Calculated properties

compound & system & functional & remark & result \\
\hline
Hf-doped BaTiO₃ perovskite (2 Hf replacing Ti per 8 f.u.) & single stress-free SQS cell, Cm & r²SCAN+rVV10 & not checked against measurements & effective coordination number of Hf 6; largest displacement of Hf from its ideal site 0.05 Å; mean bond length of Ti 1.937 Å; shortest bond of Ti 1.830 Å; effective coordination number of Ti 4.9; largest displacement of Ti from its ideal site 0.21 Å \\
the gas-phase oxidative addition MoBr4 + NH3 → MoH(NH2)Br4 & - & transition-state theory with Eckart tunneling on PBE0-D3(BJ)//ωB97X-D3(BJ) & the same calculation in ωB97M-V missed its lab check on rates; needs a change of spin, so may be far slower; may be far slower at low pressure & log10 of the rate constant in cm³ molecule⁻¹ s⁻¹ (100 °C, singlet path, high-pressure limit) -35.7; log10 of the rate constant in cm³ molecule⁻¹ s⁻¹ (200 °C, singlet path, high-pressure limit) -31.0; log10 of the rate constant in cm³ molecule⁻¹ s⁻¹ (300 °C, singlet path, high-pressure limit) -27.9; log10 of the rate constant in cm³ molecule⁻¹ s⁻¹ (400 °C, singlet path, high-pressure limit) -25.6 \\